With PBEsol+SOC, we obtain for Zr2Ta2CoIrSi4 [C222] (remark: doubtful: the cell and its end members may not have kept one structure) an energy of mixing from ZrTaCoSi2 and ZrTaIrSi2 in the I-4m2 structure of -4.065 meV/atom.